First-principles data

BP (space group F-43m), in shear on (111) along [11-2], other stresses relaxed; PBEsol (remark: the same calculation in r2SCAN missed its lab check; another distortion may set in much earlier); ideal shear strength (first maximum of the true stress): 26.2 GPa
VSi2 (vanadium silicide) (space group P6222), C40 structure, in shear on (0001) along [01-10], other stresses relaxed; PBEsol (remark: the same calculation in r2SCAN missed its lab check); ideal shear strength (first maximum of the true stress): 23.4 GPa
Ge (space group Fd-3m), ordered alloy with O on 1 of 16 Ge sites, neutral Ge15O cell of symmetry Imm2, in shear on (111) along [11-2], other stresses relaxed; RPBE (remark: not checked against measurements; the cell distorts with no load, and only one orientation of that was followed; earlier instabilities weren't tested); ideal shear strength (first maximum of the true stress): 3.55 GPa; engineering shear strain at peak shear stress: 24.5 %; Δτ_ideal/τ_ideal(pure host): -28.1 %
P (space group Cmce), black-phosphorus-type structure, axes a < c < b, in shear on (010) along [101], other stresses relaxed; r2SCAN+rVV10 (remark: this method missed its lab check); ideal shear strength (first maximum of the true stress): 0.70 GPa; theoretical shear strength normalised by the shear modulus: 0.191
Ru (space group Fm-3m), in shear on (001) along [100], other stresses relaxed; PBEsol (remark: the same calculation in r2SCAN missed its lab check; in r2SCAN an instability sets in before the peak); ideal shear strength (first maximum of the true stress): 39.4 GPa
GaN (space group F-43m), in shear on (111) along [11-2], other stresses relaxed; HSE06 on r2SCAN geometries (remark: the same calculation in r2SCAN missed its lab check; another distortion may set in much earlier); estimated ideal shear strength (ISS) at the peak strain from r2SCAN: 17.9 GPa
ZrN (space group Fm-3m), in shear on (111) along [-1-12], other stresses relaxed; RPBE (remark: the same calculation in r2SCAN missed its lab check; in r2SCAN an instability sets in before the peak); ideal shear strength (first maximum of the true stress): 22.7 GPa
CoAl intermetallic (space group Pm-3m), under a constant hydrostatic pressure of 4 GPa, in shear on (110) along [001], other stresses relaxed, stress and strain counted from the hydrostatic state; PBEsol (remark: not checked against measurements); ideal shear strength (first maximum of the true stress): 24.5 GPa; engineering shear strain at peak shear stress: 28 %
IrO2 (iridium oxide) (space group P42/mnm), rutile-type structure, in shear on (110) along [001], other stresses relaxed; RPBE (remark: the same calculation in r2SCAN missed its lab check; in r2SCAN an instability sets in before the peak); ideal shear strength (first maximum of the true stress): 25.8 GPa
GaP (gallium phosphide) (space group F-43m), in shear on (111) along [-1-12], other stresses relaxed; HSE06 on r2SCAN geometries (remark: the same calculation in r2SCAN missed its lab check); estimated ideal shear strength (ISS) at the peak strain from r2SCAN: 14.2 GPa